DFT results

monoclinic HfO$_{2}$ (space group P2$_{1}$/c), F interstitial, spin magnetic moments of 2 and 1 μB in charge states +1 and 0, respectively, metastable in charge state 0 / DD-r2SCAN (remark: the same atoms are lower as another defect; the host also self-traps holes; from an extrapolated curve; such barriers missed their lab check, and real ones can be far lower) / classical h⁺ capture barrier (CCD curve crossing, q$_{initial}$ = 0) 0.02 eV / Marcus barrier for hole capture in charge state 0 0.03 eV